With r2SCAN+U, we obtain for Mg7NiO8 (P4/nmm) a ρ_calc of 3.99 g/cm³ and an energy above the lowest-energy combination of other phases of 5 meV/atom. With r2SCAN meta-GGA, we obtain for rhombohedral Ba₄Bi₃CdO₁₂ (R-3c, No. 167) a ρ_calc of 7.74 g/cm³, an energy above the lowest-energy combination of other phases of -43 meV/atom, a cohesive energy per atom of 4.49 eV per atom and a density of states at the Fermi energy of 0.08 per eV per atom. With r2SCAN+U, we obtain for tetragonal Cd₂NiO₄ (P4₁22, No. 91) a ρ_calc of 6.89 g/cm³ and an energy above the lowest-energy combination of other phases of 58 meV/atom. Calculations on trigonal PdAu₂Po₃Te₃ (P31m, No. 157) with r2SCAN meta-GGA yield a ρ_calc of 10.24 g/cm³, an energy above the lowest-energy combination of other phases of 25 meV/atom, a cohesive energy per atom of 2.82 eV per atom and a density of states at the Fermi energy of 0.51 per eV per atom. Calculations on cubic Tl₈Al₆Si₆O₂₄ClF (P23, No. 195) with r2SCAN meta-GGA yield a ρ_calc of 4.91 g/cm³, an energy above the lowest-energy combination of other phases of 27 meV/atom and a cohesive energy per atom of 5.55 eV per atom. Calculations on monoclinic K₂GaAlSn₄ (P2₁, No. 4) with r2SCAN meta-GGA yield a ρ_calc of 4.61 g/cm³, an energy above the lowest-energy combination of other phases of 3 meV/atom and a cohesive energy per atom of 2.86 eV per atom. Calculations on monoclinic NaInP (C2/m, No. 12) with r2SCAN meta-GGA yield a ρ_calc of 3.71 g/cm³, an energy above the lowest-energy combination of other phases of 1 meV/atom and a cohesive energy per atom of 2.74 eV per atom. With r2SCAN meta-GGA, we obtain for tetragonal InS (I4/mcm, No. 140) a ρ_calc of 4.76 g/cm³, an energy above the lowest-energy combination of other phases of 132 meV/atom and a cohesive energy per atom of 3.25 eV per atom. As measured, InS (Pnnm) has a density of 5.18 g/cm³. Calculations on Co2AlSi2 (P-3m1) with r2SCAN meta-GGA yield a ρ_calc of 5.55 g/cm³, an energy above the lowest-energy combination of other phases of 31 meV/atom, a cohesive energy per atom of 4.93 eV per atom and a density of states at the Fermi energy of 0.28 per eV per atom. With r2SCAN meta-GGA, we obtain for V2C (Pbcn) a ρ_calc of 5.84 g/cm³, an energy above the lowest-energy combination of other phases of 9 meV/atom, a cohesive energy per atom of 6.22 eV per atom and a density of states at the Fermi energy of 0.46 per eV per atom. As measured, V2C (hexagonal, P63/mmc) has a density of 5.75 g/cm³ (theoretical). With r2SCAN meta-GGA, we obtain for cubic ScAuSi (F-43m, No. 216) a ρ_calc of 7.68 g/cm³, an energy above the lowest-energy combination of other phases of 67 meV/atom and a cohesive energy per atom of 4.78 eV per atom. With r2SCAN meta-GGA, we obtain for hexagonal Zr₃TeSe₂ (P-6m2, No. 187) a ρ_calc of 7.22 g/cm³, an energy above the lowest-energy combination of other phases of 22 meV/atom, a cohesive energy per atom of 5.43 eV per atom and a density of states at the Fermi energy of 0.10 per eV per atom. Calculations on cubic VMo₂Tc (Fm-3m, No. 225) with r2SCAN meta-GGA yield a ρ_calc of 9.64 g/cm³, an energy above the lowest-energy combination of other phases of 112 meV/atom, a cohesive energy per atom of 5.66 eV per atom and a density of states at the Fermi energy of 0.61 per eV per atom. Calculations on orthorhombic Lu₂GaSi (Amm2, No. 38) with r2SCAN meta-GGA yield a ρ_calc of 8.89 g/cm³, an energy above the lowest-energy combination of other phases of -19 meV/atom, a cohesive energy per atom of 4.83 eV per atom and a density of states at the Fermi energy of 0.51 per eV per atom. Calculations on cubic AgSe (F-43m, No. 216) with r2SCAN meta-GGA yield a ρ_calc of 6.02 g/cm³, an energy above the lowest-energy combination of other phases of 189 meV/atom, a cohesive energy per atom of 2.62 eV per atom and a density of states at the Fermi energy of 0.92 per eV per atom. Calculations on Ba5Hf2W2O15 (P-3m1) with r2SCAN meta-GGA yield a ρ_calc of 7.96 g/cm³, an energy above the lowest-energy combination of other phases of -10 meV/atom and a cohesive energy per atom of 6.63 eV per atom. Calculations on wolframite InTaO₄ (P2/c, No. 13) with r2SCAN meta-GGA yield a ρ_calc of 8.23 g/cm³, an energy above the lowest-energy combination of other phases of -58 meV/atom and a cohesive energy per atom of 6.25 eV per atom. Calculations on Os2Ir3Ga2Al7 (P-4n2) with r2SCAN meta-GGA yield a ρ_calc of 10.48 g/cm³, an energy above the lowest-energy combination of other phases of 84 meV/atom, a cohesive energy per atom of 5.54 eV per atom and a density of states at the Fermi energy of 0.03 per eV per atom. Calculations on tetragonal Fe₂Pd (P4/nmm, No. 129) with r2SCAN meta-GGA yield a ρ_calc of 9.27 g/cm³, an energy above the lowest-energy combination of other phases of -4 meV/atom, a cohesive energy per atom of 4.57 eV per atom and a density of states at the Fermi energy of 0.52 per eV per atom. With r2SCAN+U, we obtain for Cs2Mo4O13 (R3) a ρ_calc of 4.47 g/cm³ and an energy above the lowest-energy combination of other phases of 11 meV/atom. Calculations on monoclinic Cs₂BiVO₆ (P2₁/m, No. 11) with r2SCAN meta-GGA yield a ρ_calc of 5.05 g/cm³, an energy above the lowest-energy combination of other phases of 12 meV/atom and a cohesive energy per atom of 4.44 eV per atom. With r2SCAN meta-GGA, we obtain for CoAlO3 (R-3) a ρ_calc of 5.22 g/cm³, an energy above the lowest-energy combination of other phases of 49 meV/atom and a cohesive energy per atom of 5.64 eV per atom. With r2SCAN meta-GGA, we obtain for cubic HfN₂ (Pa-3, No. 205) a ρ_calc of 10.26 g/cm³, an energy above the lowest-energy combination of other phases of 511 meV/atom and a cohesive energy per atom of 6.26 eV per atom. With r2SCAN meta-GGA, we obtain for hexagonal Sc₂Zr₃Pt₃ (P6₃/mcm, No. 193) a ρ_calc of 10.08 g/cm³, a cohesive energy per atom of 6.24 eV per atom and a density of states at the Fermi energy of 0.806 per eV per atom. Calculations on triclinic Gd₂O₃ (P-1, No. 2) with r2SCAN meta-GGA yield a ρ_calc of 8.34 g/cm³, an energy above the lowest-energy combination of other phases of 30 meV/atom and a cohesive energy per atom of 7.00 eV per atom. Experiment gives Gd2O3 (Ia-3) a density of 7.41 g/cm³ (288 to 298 K). Calculations on BaPdF4 (P42/mmc) with r2SCAN+rVV10 yield a ρ_calc of 4.46 g/cm³, an energy above the lowest-energy combination of other phases of 64 meV/atom and a cohesive energy per atom of 4.45 eV per atom. When BaPdF4 (KBrF4 type, I4/mcm) is measured, the density is 5.17 g/cm³ (pycnometry). Calculations on orthorhombic Sc₂ZrN₃ (Immm, No. 71) with r2SCAN meta-GGA yield a ρ_calc of 5.33 g/cm³, an energy above the lowest-energy combination of other phases of -1 meV/atom, a cohesive energy per atom of 6.83 eV per atom and a density of states at the Fermi energy of 0.19 per eV per atom. With r2SCAN meta-GGA, we obtain for tetragonal CuBeSe₂ (P-4m2, No. 115) a ρ_calc of 5.15 g/cm³, an energy above the lowest-energy combination of other phases of 51 meV/atom, a cohesive energy per atom of 3.71 eV per atom and a density of states at the Fermi energy of 0.54 per eV per atom. Calculations on orthorhombic ordered LiIn₀.₅Al₀.₅ (Pmma, No. 51) with r2SCAN meta-GGA yield a ρ_calc of 3.64 g/cm³, an energy above the lowest-energy combination of other phases of 11 meV/atom, a cohesive energy per atom of 2.56 eV per atom and a density of states at the Fermi energy of 0.13 per eV per atom. Calculations on cubic AgZn₃ (Pm-3m, No. 221) with r2SCAN meta-GGA yield a ρ_calc of 8.54 g/cm³, an energy above the lowest-energy combination of other phases of 44 meV/atom, a cohesive energy per atom of 1.82 eV per atom and a density of states at the Fermi energy of 0.26 per eV per atom. Calculations on Ag3Cu5O4 (C2/m) with r2SCAN+U yield a ρ_calc of 6.65 g/cm³ and an energy above the lowest-energy combination of other phases of 101 meV/atom. Calculations on InAl4As5 (I-4) with r2SCAN+rVV10 yield a ρ_calc of 4.19 g/cm³, an energy above the lowest-energy combination of other phases of 1 meV/atom and a cohesive energy per atom of 3.85 eV per atom.